First-principles data

TaNb3W4Mo4 in Cm, -1.5% uniaxial strain along [100]
functional: DFT-PBE
average volume per atom: 17 Å3/atom